Q: What does transition-state theory on optB88-vdW//r²SCAN+rVV10 (no better than guessing on published processes) give for the initial uptake of bis(tert-butylimido)bis(dimethylamido)molybdenum after the inhibitor 3-hexyne (100 Pa; a full layer wherever it stays) on adsorbate-free TiN(100) paired with non-crystalline SiO2 bearing 4.1 OH per square nanometre (precursor pressure of 10 Pa) (remark: r2SCAN+rVV10 missed its lab check on sticking probabilities; first steps on ideal surfaces, not a film's selectivity; one patch of a glass that a learned potential made; the slab has a lower form; this approach missed its lab check on selectivity; uptake on SiO2 may be too high; uptake on TiN(100) is rough)?
A: The log10 of the uptake rate on TiN(100) over that on SiO2 (150 °C) is -27.7 and the log10 of the uptake rate on TiN(100) over that on SiO2 (250 °C) is -25.1.